Formula  Case  Method  Remark  Result
OH-terminated disordered RuO2 layer on Ru(0001) at 3.8 OH/nm², modelling native ruthenium oxide  reaction Hf(NMe2)4 → C8H23HfN4* + H* (by C-H scission; Hf(NMe2)4 = tetrakis(dimethylamido)hafnium), simulation cell cross-section 1.57 nm²  RPBE//r2SCAN+rVV10  r2SCAN+rVV10 missed its lab check on barriers; a structure isn't fully relaxed; includes a change of the surface's moments; includes a rearrangement of the surface; its electronic state is in doubt; one patch of a glass that a learned potential made  activation barrier (from the adsorbed state) 1.53 eV
methylated amorphous SiO2 as a model for SiOCH, with 2.8 Si–CH3 nm⁻² and 1.4 OH nm⁻²  reaction O-H* + SiH2I2 → O-SiHI2* + H2, simulation cell cross-section 1.45 nm²  HSE06-D3(BJ)//r2SCAN+rVV10  r2SCAN+rVV10 missed its lab check on barriers; one patch of a glass that a learned potential made; the slab may have a lower form  activation barrier (from the adsorbed state) 1.60 eV; transition-state energy (relative to the separated reactants) 0.76 eV
amorphous HfO2 with 6.7 OH per nm²  reaction O-H* + benzaldehyde → O-(benzaldehyde·H)*, 1.19 nm² cell  HSE06-D3(BJ)//r2SCAN+rVV10  r2SCAN+rVV10 missed its lab check on barriers; one patch of a glass that a learned potential made  activation barrier (from the adsorbed state) 1.20 eV; transition-state energy (relative to the separated reactants) -0.27 eV
H-covered (000-1) surface of the 4H polytype of SiC, with bilayer steps  reaction SiH2(g) + H* → SiH3* (insertion in a surface bond) at a surface Si atom at a step's edge, periodic surface cell, 2.62 nm²  ωB97M-V//r2SCAN+rVV10  not checked against measurements  activation barrier (from the adsorbed state) 0.33 eV; reverse barrier 1.68 eV